{"compound": "Sc₂TlO₄F", "space_group": "C2/m", "method": "SevenNet-0 (machine-learned potential)", "lowest ω_opt(Γ) (< 0 if imaginary) [cm-1]": -165.2}
{"compound": "ScAgSSe", "space_group": "Cm", "method": "PBEsol", "lowest ω_opt(Γ) (< 0 if imaginary) [cm-1]": 60.77}
{"compound": "AgInSe₂", "space_group": "R3̄m", "system": "+1.5% biaxial strain parallel to (112̄0)", "method": "PBEsol", "lowest ω_opt(Γ) (< 0 if imaginary) [cm-1]": 44.52}
{"compound": "RbLaSnBr₆", "space_group": "P312", "method": "r2SCAN", "lowest ω_opt(Γ) (< 0 if imaginary) [cm-1]": 11.04, "mean electronic dielectric constant ε∞": 3.187, "n_avg (long-wavelength limit, mean over directions)": 1.785, "birefringence n∥ − n⊥ relative to the optic axis": -0.163}
{"compound": "ZrInSn", "space_group": "Cmcm", "method": "SevenNet-0 (machine-learned potential)", "lowest ω_opt(Γ) (< 0 if imaginary) [cm-1]": 11.01}
{"compound": "HfRuCoGa", "space_group": "F4̄3m", "method": "MACE-MPA-0 (machine-learned potential)", "lowest ω_opt(Γ) (< 0 if imaginary) [cm-1]": 162.1}
{"compound": "BaAgSn", "space_group": "P6₃/mmc", "method": "r2SCAN+SOC", "lowest ω_opt(Γ) (< 0 if imaginary) [cm-1]": 47.06}
{"compound": "LiInSeTe", "space_group": "R3m", "method": "PBEsol", "lowest ω_opt(Γ) (< 0 if imaginary) [cm-1]": 39.36}